{"formula": "Sn2PbRb2Se4", "sg": "C2/m, No. 12", "xc": "r²SCAN", "mean electron effective mass [electron masses]": 0.31}
{"formula": "SnClF3", "sg": "Cmcm", "case": "at 3 GPa", "xc": "LDA", "mean electron effective mass [electron masses]": 0.40}